First-principles data

Al(C2H5)Cl2 on the Al/Co-terminated (110) surface of CoAl by detailed balance with unit sticking on RPBE//rev-vdW-DF2 (remark: the same calculation in rev-vdW-DF2 missed its lab check on binding energies; some starts fell apart, so it may be short-lived) => log10 of the desorption rate constant in s⁻¹ (200 °C) 10.0, log10 of the desorption rate constant in s⁻¹ (300 °C) 11.2, log10 of the desorption rate constant in s⁻¹ (400 °C) 12.0
gas-phase DEA process e⁻ + As(SiH3) → As + SiH3⁻ by ωB97M-V//ωB97X-D3(BJ) (remark: not checked against measurements) => thermochemical threshold energy at 0 K 1.03 eV
Al(111) (clean), band of the Al-Cl stretch of Cl bonded to Al (one mode per cell) at the reacting site after the step MoOCl4 → MoOCl3* + Cl*, 1.1 nm² cell by DFT (PBEsol) (remark: such values missed their lab check in r2SCAN+rVV10; the product may have lower forms) => harmonic wavenumber 408 cm-1
the reaction CoH(PF3)4* → Co(PF3)4* + H* on Si-terminated CoSi2(111) by RPBE//rev-vdW-DF2 (remark: the reactant is unbound in this method, so this means little) => activation barrier from the adsorbed reactant 1.32 eV
GdScO3 perovskite, (001) film at 0% biaxial strain, space group Pnma, pseudocubic axes a ≤ b by DFT (PBEsol) (remark: not checked against measurements; functionals give different space groups) => lattice constant a 3.939 Å, lattice constant b 3.939 Å, lattice constant c 3.942 Å, volume per formula unit 61.08 Å³, mean bond angle at the anions that join octahedra 141.0 degrees, largest deviation of a cell angle from 90° 2.9 degrees
third transition state in the aqueous cleavage of the Zr-N bond of ZrF3-NHZr(OH)3 (a cluster model of the oxidised surface of a nitride of Zr) by HF2⁻, 3 further explicit waters, etchant at 1 mol/L, a path on which the metal first binds the new group; at this point: Zr-N breaks by B3LYP-D4/C-PCM => Zr-N distance (bond to the leaving group) 3.424 Å, magnitude of the imaginary frequency 114 cm-1
H2 adsorbed on hydroxylated hexagonal La2O3(0001), with 10.0 OH per nm², coverage 0.83 per nm², intact by RPBE-D3//r²SCAN+rVV10 (remark: not checked against measurements; one of several forms of this termination; the surface is metastable, as it has a lower form) => adsorption energy (negative if bound) -0.13 eV
H-terminated Si(111) (one H per surface Si atom), etch step (*Si)GeH(OH)2 + HCl(g) → *SiH + GeHCl(OH)2(g) (HCl breaking the last Ge-Si back bond), 1.15 nm² cell by RPBE//r²SCAN+rVV10 (remark: not checked against measurements) => adsorption energy before reaction (negative if bound) -0.08 eV, reaction energy (from the separated reactants to the separated products) -0.59 eV, reaction energy (from the separated reactants to the adsorbed products, before desorption) -0.45 eV, desorption energy of the gaseous product -0.15 eV
complex-formation equilibrium Ag(H2O)5⁺ + SO4²⁻ = Ag(SO4)(H2O)3⁻ + 2 H2O in aqueous medium, ligand, in any protonation state: sulfate by LC-ωPBE-D3(BJ)/SMD//B3LYP-D4 with no outer waters (remark: the same calculation in ωB97M-V/SMD missed its lab check; the method's mean absolute error on like measurements is 8.8 log units; a structure keeps a stray imaginary mode) => log10 of the binding constant at 25 °C 6.8
isolated neutral Cr–Bi atom pair, lowest electronic state found, spin-unrestricted by scalar-relativistic PBE0 (remark: unlike r2SCAN's) => net number of unpaired spins (1.6 Å apart) 3
undercoordinated Si atom with three Si neighbours near the interface of a HfO2/SiO2 stack on Si(001), 0.6 Å into the Si from interface 4, the lower (001) face of Si against SiO2, total charge 0, reaction: Si• + NH3 → Si-NH2 + H by HISS (remark: one path at one site in one model; the bonds that change differ from those named; the released atom ends up bonded, not free; the products have a lower arrangement; not checked against measurements) => reverse barrier 0.50 eV, reaction energy (final less initial state) 1.07 eV
bare Ru(0001), bis(cyclopentadienyl)ruthenium adsorbed on a full inhibitor layer of 3-hexyne (bound by hexyne → C6H9* + ½ H2; 3.2 per nm²), 1.57 nm² cell by r²SCAN+rVV10 (remark: not checked against measurements) => molecular adsorption energy (negative if bound) -0.68 eV
amorphous InGaZnO4 of low density (5.24 g/cm³), Zn atom (neighbours O at 1.91, 2.00 and 2.14 Å; H at 1.81 Å; nearest metal Ga at 2.83 Å; 1.81 Å from the defect) at an O vacancy holding one H (charge +1; as H on metal; the missing O was bonded to 1 In, 1 Ga and 1 Zn; nearest metals Zn at 1.9 Å, In at 2.2 Å, Zn at 2.7 Å, Ga at 2.9 Å and In at 3.2 Å) by HSE06 on r²SCAN geometries (remark: such values missed their lab check; a learned potential made the glass) => quadrupole coupling C_Q of ⁶⁷Zn -22.8 MHz, field-gradient asymmetry η 0.73
*SiCl2I2 → *SiClI2 + *Cl on the Ni/Si-terminated NiSi(111) facet by harmonic transition-state theory on RPBE//rev-vdW-DF2 (remark: a lower path, on which other bonds change too, may exist; only an estimate, as no saddle converged; the reactant is unbound in this method, so this means little) => log10 of the forward rate constant in s⁻¹ (200 °C) 4.6, log10 of the forward rate constant in s⁻¹ (300 °C) 5.9, log10 of the forward rate constant in s⁻¹ (400 °C) 6.9
fcc Rh(111)/B (7.1 atoms/nm²)/fcc Rh(111) interface, listed from the bottom up, close-packed rows parallel, the two leads twinned by PBEsol + Landauer transport (remark: the same calculation in r2SCAN missed its lab check on sharp joins of pure metals; an idealized interface) => specific resistance 0.566 fΩ m², mean electron reflection probability 55.1 %, Landauer conductance per area 0.9732 ×10¹⁵ S/m²
Ti5Si3 (P63/mcm), antisite disorder, long-range order parameter 0.76, where 1 is ordered and 0 random by DFT (PBEsol) => typical distance from Si to the nearest Si 2.71 Å, typical distance from Si to the nearest Ti 2.54 Å, typical distance from Ti to the nearest Ti 2.66 Å
B4C (Cm), As on C's site, on the 2a site with 6 B neighbours at a mean 1.74 Å by r²SCAN with HSE06 band edges (remark: this method missed its lab check) => highest stable charge 1 e, lowest stable charge -1 e
reaction Ni(PF3)4* → Ni(PF3)3* + PF3* on Al/Ni-terminated NiAl(110) precovered with 4.9 Al(CH3) per nm², 1.64 nm² cell by optB88-vdW//rev-vdW-DF2 (remark: the same calculation in rev-vdW-DF2 missed its lab check on clean surfaces' barriers; only an estimate, as no saddle converged; the clean surface's cell may differ in width) => energy of the transition state less that on the clean surface, both relative to the gas -0.76 eV
a-AlF3, ligand transfer F* + SiCl2(CH3)2 → Cl* + SiFCl(CH3)2, which hands Cl to a top Al atom (originally bonded to 5 F), 1.39 nm² cell by r²SCAN+rVV10 (remark: one site of one small amorphous model) => length of the new Cl-Al bond in the product 2.08 Å
bare W(110) slab, triethylaluminium adsorbed, 1.13 nm² cell by r²SCAN+rVV10 (remark: a lower, reacted state exists) => molecular adsorption energy (negative if bound) -2.74 eV
cation-deficient wurtzite Al0.67Sc0.33N with 2.08% of cation sites vacant to compensate O on 6.25% of anion sites, stress-free, one quasi-random Al31Sc16N45O3 cell, uniform polarization reversal through the layered hexagonal structure by DFT (LDA) (remark: the same calculation in r2SCAN+rVV10 missed its lab check; real films switch at far lower fields) => intrinsic coercive field from the path's steepest slope (forward) 8.9 MV/cm, intrinsic coercive field from the path's steepest slope (backward) 8.7 MV/cm
substitution of N2H4 for H2O in aqueous [Ni(H2O)6]²⁺ to form [Ni(N2H4)(H2O)5]²⁺, ligand, in any protonation state: hydrazine by ωB97M-V/SMD//B3LYP-D4 with no outer waters (remark: this method missed its lab check; the method's mean absolute error on like measurements is 8.1 log units) => log10 of the binding constant at 25 °C 5.9, standard Gibbs energy of reaction at 25 °C -33.7 kJ/mol
organosilicate glass (SiCOH) with CH3/Si = 1 (Si22C22O33H66 model), one HF molecule, at one cell's bottleneck, centred 1.59 Å from the nearest atom of the undisturbed glass, closest contact H to H 1.98 Å by rev-vdW-DF2 on r²SCAN+rVV10 geometries (remark: not checked against measurements; the glass is a bond-switching model) => barrier to permeation (highest point of the easiest path through the glass, relative to the free gas) 0.07 eV, barrier to diffusion (highest point of the easiest path through the glass, relative to the lowest site) 0.53 eV
Au3Sr7 (P63mc), r2SCAN structure by DFT (r2SCAN) => ballistic conductance per area (across the (0001) plane) 0.200 ×10¹⁵ S/m², ballistic conductance per area (across the (10-10) plane) 0.182 ×10¹⁵ S/m², ballistic conductance per area (across the (11-20) plane) 0.183 ×10¹⁵ S/m², ballistic conductance per area (across the (10-11) plane) 0.193 ×10¹⁵ S/m²